Calculated properties

NiSi (Pnma), dissolved W, rich limits set by the pure elements or spontaneous vacancies, ignoring other compounds by PBEsol on r2SCAN geometries (remark: not checked against measurements) → equilibrium activation energy of diffusion as an interstitial, from its most stable site (Ni-rich) 3.58 eV, equilibrium activation energy of diffusion as an interstitial, from its most stable site (Si-rich) 4.75 eV
titanium disilicide (TiSi2) (No. 70), Ni in solid solution, chemical-potential range limited by precipitation of the pure elements or by vacancies forming spontaneously, without other compounds as competing phases by PBEsol on r2SCAN geometries (remark: not checked against measurements) → equilibrium activation energy of diffusion as an interstitial, from its most stable site (Ti-rich) 2.13 eV, equilibrium activation energy of diffusion as an interstitial, from its most stable site (Si-rich) 2.39 eV